{"compound": "Ti₂NbCu₃", "space_group": "P6̄m2, no. 187", "method": "PBEsol", "volume per atom [Å³/atom]": 14.2}
{"compound": "VFeSb", "space_group": "F4̄3m, no. 216", "system": "+1% uniaxial strain along [001]", "method": "PET-OMat-S (machine-learned potential)", "volume per atom [Å³/atom]": 16.2}
{"compound": "ZrTaAlC", "space_group": "Cm, no. 8", "method": "HSE03", "volume per atom [Å³/atom]": 15.6}
{"compound": "Sc2AsPS8", "space_group": "P1", "method": "r2SCAN+D3(BJ)", "volume per atom [Å³/atom]": 22.3}